Computed values

tetragonal ordered Mo0.5W0.5O3 (space group P4mm) by PBE0 (remark: doubtful: it includes the strain energy of another functional's geometry) → excess enthalpy over a mechanical mixture of P4/nmm WO3 and P4/nmm MoO3 3.104 meV atom⁻¹
hexagonal ordered Hf0.5Zr0.5N (space group P-6m2), (11-20) surface, 4.8 Å film by PBE → avg. NN distance r_NN 2.114 Å, film thickness t from the outermost nuclear positions 3.060 Å, smallest interatomic separation 2.055 Å